V_O with added H near the a-HfO₂/a-SiO₂ interface, a-SiO₂ side of interface 1, d = 5.5 Å by HSE (remark: one site in one model; the passivant doesn't stay bonded at the defect; not checked against measurements) => binding energy (positive if bound) relative to a free H atom (charge +2 before and after) 0.99 eV, binding energy (positive if bound) relative to a free H atom (Fermi level at the VBM of amorphous HfO2) 3.28 eV
O on N's site with added H near the interface of Si3N4 on the polar faces of Al0.25Ga0.75N, 4.1 Å into Al₀.₂₅Ga₀.₇₅N from its metal-face (0001) plane, which forms interface 1 with Si₃N₄ by HISS (remark: one site in one model; the passivant doesn't stay bonded at the defect; not checked against measurements) => binding energy (positive if bound) relative to a free H atom (charge 0 before and after) 2.46 eV, binding energy (positive if bound) relative to a free H atom (Fermi level at the CBM of Al0.25Ga0.75N) 2.19 eV
an O vacancy with added H near the interface of amorphous Al2O3 on amorphous InGaZnO4, 0.4 Å into the amorphous Al2O3 from interface 2 by r²SCAN (remark: one site in one model; the defect moves or rebonds away from this site; an unsure charge correction; a lower structure may be missing; the passivant doesn't stay bonded at the defect; includes a wider rearrangement of the stack; not checked against measurements) => binding energy (positive if bound) relative to a free H atom (charge +2 before and after) 0.61 eV
oxygen-vacancy–hydrogen complex near the interface of HfO₂-capped GaN(0001), Ga-face (0001) GaN/a-HfO₂ interface 1, 0.8 Å into the HfO₂ by HSE (remark: one site in one model; includes a wider rearrangement of the stack; a lower structure may be missing; the passivant doesn't stay bonded at the defect; not checked against measurements) => binding energy (positive if bound) relative to a free H atom (charge +2 before and after) 2.49 eV, binding energy (positive if bound) relative to a free H atom (Fermi level at the VBM of GaN) 4.48 eV
W on Ga's site with added H near the interface of amorphous Al2O3 on β-Ga2O3(-201), distance into β-Ga₂O₃ from interface 1: 2.3 Å by HISS (remark: one site in one model; not checked against measurements) => binding energy (positive if bound) relative to a free H atom (charge 0 before and after) 1.01 eV, binding energy (positive if bound) relative to a free H atom (Fermi level at the CBM of β-Ga2O3) 1.01 eV
W on Ga's site with added H near the interface of amorphous Al2O3 on amorphous InGa3Zn2O8, 6.4 Å into the amorphous InGa3Zn2O8 from interface 1 by HISS (remark: one site in one model; includes a wider rearrangement of the stack; an unsure charge correction; not checked against measurements) => binding energy (positive if bound) relative to a free H atom (charge +3 before and after) 3.74 eV, binding energy (positive if bound) relative to a free H atom (Fermi level at the VBM of amorphous InGa3Zn2O8) 6.45 eV, binding energy (positive if bound) relative to a free H atom (Fermi level at mid-gap of amorphous InGa3Zn2O8) 4.55 eV, binding energy (positive if bound) relative to a free H atom (Fermi level at the CBM of amorphous InGa3Zn2O8) 2.90 eV
V_SiH complex close to the SiO₂-on-polar-4H-SiC interface, 0.7 Å deep in 4H-SiC, interface 1, Si-face (0001) 4H-SiC/SiO₂ by r²SCAN (remark: one site in one model; the defect moves or rebonds away from this site; includes a wider rearrangement of the stack; the passivant doesn't stay bonded at the defect; its depth differs with its charge; not checked against measurements) => binding energy (positive if bound) relative to a free H atom (charge +2 before and after) 1.80 eV, binding energy (positive if bound) relative to a free H atom (Fermi level at the VBM of 4H-SiC) 2.54 eV
•N≡Ga3 dangling bond with an added H, near the interface of Si₃N₄ on GaN(1-100), depth in GaN = 0.8 Å, relative to interface 1 by HISS (remark: one site in one model; a lower structure may be missing; not checked against measurements) => binding energy (positive if bound) relative to a free H atom (Fermi level at the VBM of GaN) 3.56 eV, binding energy (positive if bound) relative to a free H atom (Fermi level at mid-gap of GaN) 4.83 eV, binding energy (positive if bound) relative to a free H atom (Fermi level at the CBM of GaN) 2.80 eV